First-principles data

Compound & Symmetry & System & Method & Average electron effective mass [m0] \\
\hline
CO2 & Pbcn & under biaxial strain of -0.75% in the (100) plane & rVV10 & 0.71 \\